{"formula": "transition structure for gas-phase silyl-group transfer between CuI and SiH4 to form Cu(SiH3) and HI", "case": "singlet pathway", "xc": "ωB97X-D3(BJ)", "magnitude of the imaginary vibrational frequency [cm^-1]": 833, "length of the extra copper-hydrogen bond connecting the two reaction partners [Å]": 1.48, "MBO(Cu–H) for the additional bond between reactants 1 and 2": 0.56, "length of the extra iodine-silicon bond connecting the two reaction partners [Å]": 4.45, "MBO(I–Si) for the additional bond between reactants 1 and 2": 0.12, "Hirshfeld fragment charge (first reactant) [e]": 0.16}
{"formula": "cubic Cu (copper)", "sg": "Fm-3m", "case": "one carbon atom captured by a single vacancy, vacancies in thermal equilibrium, CH4 and H2 partial pressures of 1 bar each, neglecting compound formation", "xc": "RPBE on rescaled r2SCAN geometries", "remark": "not checked against measurements", "log₁₀ solubility of C (C/host atomic ratio) at 100 °C": -54.7, "log₁₀ solubility of C (C/host atomic ratio) at 400 °C": -27.5, "log₁₀ solubility of C (C/host atomic ratio) at 800 °C": -14.7}
{"formula": "orthorhombic GeAsSe", "sg": "Pnna", "case": "substitutional N on the Se site (NSe)", "xc": "r2SCAN+rVV10 with HSE06 band edges", "remark": "such peaks were too low in GaN; this method missed its lab check on levels", "vertical emission energy for radiative electron capture by the 0 state [eV]": 1.21}
{"formula": "wurtzite GaN", "sg": "P63mc", "case": "interstitial W, net spin 0 μB at charge +4 and 1 μB at charge +3, in a metastable form at charge +3", "xc": "r²SCAN", "remark": "the carrier changes its orbital on the way; such barriers missed their lab check, and real ones can be far lower", "Marcus barrier for electron capture in charge state +4 [eV]": 0.16, "classical activation energy for hole capture at charge +3, from the CC diagram [eV]": 0.00, "ΔEb for h⁺ capture (Marcus), initial charge state +3 [eV]": 0.00}
{"formula": "HF-adsorbed hydroxylated hexagonal La2O3(0001) (5.0 HF nm⁻², rearranged OH termination)", "case": "removal of one surface atom as H2O(g), lateral cell area of 1.20 nm²", "xc": "r2SCAN+rVV10", "remark": "not checked against measurements; a rebuilt layer, which a real surface needn't reach; an upper bound", "lowest removal energy found among the sites, with any ligands supplied by the surface [eV]": 1.41}
{"formula": "single gas-phase pair of neutral F and Se atoms", "case": "lowest-energy state found, with respect to the isolated atoms", "xc": "scalar-relativistic CCSD(T)", "remark": "not checked against measurements", "interaction energy at a separation of 1 Å [eV]": 38.94, "interaction energy at a separation of 1.1 Å [eV]": 20.25, "interaction energy at a separation of 1.2 Å [eV]": 9.459, "interaction energy at a separation of 1.3 Å [eV]": 3.275, "interaction energy at a separation of 1.4 Å [eV]": -0.201, "interaction energy at a separation of 1.5 Å [eV]": -2.072}
{"formula": "bare W(110)", "case": "reaction Zr(NMe2)4 → Zr(NMe2)3* + NMe2* (Zr(NMe2)4 = tetrakis(dimethylamido)zirconium) at a full inhibitor layer of acetic acid (bound by AcOH → C2H3O2* + ½ H2; 7.4 per nm²), less one molecule per cell,, 1.48 nm² cell, gas at 10 Pa", "xc": "transition-state theory on r2SCAN+rVV10", "remark": "not checked against measurements; a higher saddle may lie on the way; from a constrained structure, not a true saddle; the inhibitors move aside, over an unknown barrier; with estimated vibrations", "log10 A (s⁻¹), reaction from the adsorbed state, 250 °C": 8.4, "log10 of the first-order rate constant for reaction of the adsorbed species, in s⁻¹, at 250 °C": -18.0}
{"formula": "single gas-phase pair of neutral Cr and Nb atoms", "case": "lowest-energy state found, classical scattering from the repulsive branch, as a function of c.m. collision energy", "xc": "scalar-relativistic MP2", "remark": "not checked against measurements; less sure, as one determinant describes the pair poorly; far from CCSD(T), as second order isn't enough", "σm at 100 eV [Å²]": 3.48, "σm at 300 eV [Å²]": 2.33, "σm at 1000 eV [Å²]": 1.34, "σm at 3000 eV [Å²]": 0.684}
{"formula": "baddeleyite (zirconium oxide)", "case": "substitutional La on the Zr site (LaZr), charge +2, spin 3/2, about C1 symmetry, nucleus: O with 3 Zr at 2.16 to 2.30 Å and 1 O at 2.39 Å, with the most spin", "xc": "r2SCAN on HSE06 geometries", "remark": "a lower, rearranged state exists; in a test radical the isotropic part was over 25% off the all-electron value", "¹⁷O isotropic hyperfine coupling constant [MHz]": -27.8, "anisotropic ¹⁷O hyperfine coupling constant b (A∥ = a + 2b) [MHz]": -35.5}
{"formula": "Mo(110)-(2×1) with 0.5 ML of O in threefold hollow sites", "case": "surface Mo atom (bonded to 2 O and 10 Mo, and to C of the adsorbate; 1.1 Å below the adsorbate-free surface's top heavy atom) beside reacted AlMe2(OiPr) (split into C4H10AlO (on Mo and O) and CH3 (on Mo)), adsorbate coverage of 0.89 per nm²", "xc": "RPBE ΔSCF on r2SCAN+rVV10 geometries", "remark": "its lab check passed, but had no case like this; other products may be lower", "Fermi-referenced Mo 3d5/2 XPS binding energy calibrated to a single measured peak [eV]": 228.30, "Mo 3d5/2 CLS relative to the substrate component [eV]": 0.41}
{"formula": "Sb on S's site in free-standing monolayer 2H-WS2", "xc": "r2SCAN+rVV10", "remark": "a lower bound, as the guest's own compounds aren't counted; not checked against measurements", "neutral-state formation energy at W-rich chemical potentials, with solid antimony as the Sb source [eV]": 1.62, "neutral-state formation energy at S-rich chemical potentials, with solid antimony as the Sb source [eV]": 2.89}
{"formula": "6-cation-layer free-standing (100) slab of α-PbO2-structured TiO2 (Pbcn)", "case": "Miller indices referred to a 4.5 × 5.5 × 4.9 Å cell, clean surface", "xc": "r2SCAN+rVV10", "remark": "not checked against measurements; the k-mesh can miss a band edge", "ionization energy averaged over both surfaces [eV]": 8.12, "χ (mean of both faces) [eV]": 5.15, "calculated band-gap energy (counting any surface states) [eV]": 3.0}
{"formula": "amorphous oxide with a metal composition of In:Ga:Zn = 3:1:1", "case": "hydroxyl's O at interstitial H (charge -1; with two electrons trapped on metals)", "xc": "r²SCAN", "remark": "such values missed their lab check; a learned potential made the glass; most sites may ionize in a larger cell; most sites include a lasting rearrangement of the glass; most sites are probably less stable than at charge +1", "average absolute ¹⁷O quadrupole coupling constant C_Q for 15 sites [MHz]": 5.99, "lower end of the range of ¹⁷O C_Q magnitudes across 15 sites [MHz]": 2.95, "largest absolute ¹⁷O quadrupole coupling constant C_Q among 15 sites [MHz]": 7.44, "standard deviation (1σ) of the magnitude of the ¹⁷O quadrupolar coupling constant C_Q over 15 sites [MHz]": 1.17, "size of the quadrupole coupling C_Q of ¹⁷O (mean over the 5 sites where it's bonded to 2 In) [MHz]": 6.53, "mean absolute nuclear quadrupole coupling constant C_Q of oxygen-17 across the 3 sites bonded to 2 indium and 1 zinc neighbours [MHz]": 4.99}
{"formula": "Sc(MeCp)3 adsorbed on Al/Sc-terminated Al3Sc(111)", "xc": "optB88-vdW//rev-vdW-DF2", "remark": "the same calculation in rev-vdW-DF2 missed its lab check", "adsorption energy, with more negative values meaning stronger binding [eV]": -1.71, "reaction energy of formation from solid scandium, gaseous CH4 and gaseous H2 [eV]": 14.28}
{"formula": "W at the symmetric tilt GB in hcp Ru with boundary plane (11-21) and tilt axis [1-100]", "case": "substitutional at Ru site, 1.19 solute atoms/nm²", "xc": "r²SCAN", "shortest W-Ru contact [Å]": 2.55, "Bader partial charge on the W solute [e]": 0.91, "additional expansion perpendicular to the boundary plane vs. the clean boundary [Å]": 0.01}
{"formula": "non-crystalline InGaZnO4", "case": "Zn atom (neighbours O at 1.85, 1.92, 2.11 and 2.16 Å; nearest metal Ga at 2.82 Å; 2.77 Å from the defect) at an O vacancy (charge +1; the missing O was bonded to 1 Ga and 3 Zn; nearest metals Ga at 1.6 Å, Zn at 2.0 Å, Zn at 2.7 Å, Zn at 2.8 Å and Ga at 3.6 Å)", "xc": "r²SCAN", "remark": "a learned potential made the glass; this form is never the stable one in HSE06", "s-like net spin within the atom's PAW radius [electrons]": -0.001, "p-projected spin density integrated over the atomic PAW sphere [electrons]": 0.000, "net spin of d character in the atom's projector augmented-wave sphere [electrons]": 0.003}
{"formula": "octafluorocyclobutane adsorbed on Si0.5Ge0.5(100)-(2×1), with one H on each dimer atom", "case": "molecular adsorption, coverage 0.82 nm⁻²", "xc": "HSE06-D3//r2SCAN+rVV10", "remark": "not checked against measurements; one random arrangement of the alloy", "Ead (negative values indicate attraction to the surface) [eV]": -0.26}
{"formula": "an isolated pair of neutral P and Te atoms", "case": "lowest electronic state found, relative to the separate atoms", "xc": "scalar-relativistic MP2", "remark": "not checked against measurements", "interaction energy at a separation of 1 Å [eV]": 134.2, "interaction energy at a separation of 1.1 Å [eV]": 90.75, "interaction energy at a separation of 1.2 Å [eV]": 61.62, "interaction energy at a separation of 1.3 Å [eV]": 41.17, "interaction energy at a separation of 1.4 Å [eV]": 26.56, "interaction energy at a separation of 1.5 Å [eV]": 16.22}
{"formula": "single Mn atom on free-standing monolayer 1H-MoTe2 with a single Mo vacancy", "case": "adsorbed state, 62-atom supercell of the sheet", "xc": "r2SCAN+rVV10", "HOMO level, with the atom-side vacuum level as zero [eV]": -4.52, "lowest unoccupied level relative to vacuum on the atom side [eV]": -4.14}
{"formula": "Si3H8* → SiH3SiH2* + SiH3* on the Si-terminated ZrSi2(021) surface (c < a < b)", "xc": "harmonic transition-state theory on r2SCAN+rVV10//rev-vdW-DF2", "remark": "the same calculation in rev-vdW-DF2 missed its lab check on barriers; a pose with a barely broken bond is lower; the saddle is mainly another motion than the bond's breaking", "base-10 logarithm of the forward reaction rate constant in s⁻¹ at 200 °C": 11.6, "base-10 logarithm of the forward reaction rate constant in s⁻¹ at 300 °C": 11.7, "base-10 logarithm of the forward reaction rate constant in s⁻¹ at 400 °C": 11.7}
{"formula": "first transition state in the aqueous cleavage of the Si-C bond of Si(OH)3-CH=CH2 (a cluster model of a low-k film, as made or after a plasma) by OH⁻", "case": "3 further explicit waters, etchant at 1 mol/L, associative path; at this point: Si-O forms", "xc": "ωB97M-V/SMD//B3LYP-D4", "Wiberg index of the scissile Si–C bond to the leaving group": 0.76, "net atomic charge of the silicon centre from intrinsic atomic orbitals [e]": 1.77, "IAO partial charge of the leaving carbon atom [e]": -0.59, "Wiberg index for the partially formed Si-O bond": 0.23}
{"formula": "bare TiN(100)", "case": "reaction Mo(NMe2)4 → C8H23MoN4* + H* (by C-H scission, on the surface's metal atoms; Mo(NMe2)4 = tetrakis(dimethylamido)molybdenum) at a full inhibitor layer of butanethiol (bound by BuSH → C4H9S* + ½ H2; 5.6 per nm²), less one molecule per cell,, 1.78 nm² cell, gas at 10 Pa", "xc": "transition-state theory on rev-vdW-DF2//r2SCAN+rVV10", "remark": "not checked against measurements; from a constrained structure, not a true saddle; its electronic state is in doubt; the final products' energy is unknown; the inhibitors move aside, over an unknown barrier; the reference layer relaxed to a lower form; with estimated vibrations", "log10 of net reaction events per site per second at 150 °C, disregarding competing reactions": -48.2, "log10 of net reaction events per site per second at 250 °C, disregarding competing reactions": -40.3, "log10 of net reaction events per site per second at 350 °C, disregarding competing reactions": -34.9}
{"formula": "a-SiC:H (42 at.% H, Si40C44H60)", "case": "reaction Si-CH3 + H2 → Si-H + CH4 of one molecule with one Si-CH3 bond, at one 1.88 Å bond picked for a low transition state and for a low product, with the attacked Si bonded to 2 C and 2 Si, and the leaving C to 3 H and 1 Si at angles of 108°, 109° and 114° to the bond", "xc": "rev-vdW-DF2 on r2SCAN+rVV10 geometries", "remark": "the same calculation in r2SCAN+rVV10 missed its lab check on reaction energies; the glass is a bond-switching model", "net reaction energy (zero at infinitely separated molecule and glass, byproduct evolved as free gas, exothermic negative) [eV]": -0.51}
{"formula": "α-AlF3(01-12) with a single AlF3 ad-unit", "case": "ligand transfer F* + Si(CH3)4 → CH3* + SiF(CH3)3, which hands CH3 to the added Al atom (originally bonded to 5 F), lateral cell area of 1.92 nm²", "xc": "r2SCAN+rVV10", "remark": "not checked against measurements; the product has a lower form", "ΔEr from isolated reactants to desorbed products [eV]": 0.62, "reaction energy of the product desorption step [eV]": 1.63}